DFT results

- BaSnS2 (Cc): r2SCAN+rVV10 net spin moment 0.00 μB per atom